β-gallium oxide [C2/m, No. 12], tin substituting for gallium neighboring zinc substituting for gallium (SnGa–ZnGa), charge +1, spin 1/2, on the Ga site with 4 O at a mean 1.84 Å and the Ga site with 6 O at a mean 2.00 Å, about Cs symmetry, nucleus: Ga with 4 O at 1.83 to 1.87 Å, 4.44 Å from the atom with the most spin, mean of 2 alike by r2SCAN on HSE06 geometries => ⁶⁹Ga quadrupole coupling constant -14.5 MHz, ∫(ρ↑ − ρ↓) dV over the atom's Voronoi cell 0.000 electrons
gallium nitride, iron substituting for gallium neighboring zinc substituting for gallium (FeGa–ZnGa), charge -1, spin 5/2, about Cs symmetry, nucleus: Ga with 4 N at 1.94 to 1.95 Å, 3.19 Å from the atom with the most spin, mean of 2 alike, the lower in isotropic coupling's size of 2 such by hybrid DFT (HSE06) => ⁶⁹Ga quadrupole coupling constant -1.87 MHz, η 0.78, ∫(ρ↑ − ρ↓) dV over the atom's Voronoi cell 0.008 electrons, s-projected spin magnetization within the atom's PAW sphere 0.002 electrons, PAW-sphere p spin population of the atom 0.004 electrons, d-orbital spin population in the atom's PAW sphere 0.004 electrons
monoclinic IGZO [P2/m, No. 10], rhenium substituting for gallium (ReGa), Ga and Zn ordered in rows, charge +2, spin 1, about Cs symmetry, nucleus: Ga with 4 O at 1.85 to 1.91 Å, 3.26 Å from the atom with the most spin by PBEsol on HSE06 geometries => ⁶⁹Ga quadrupole coupling constant 11.5 MHz, ∫(ρ↑ − ρ↓) dV over the atom's Voronoi cell 0.013 electrons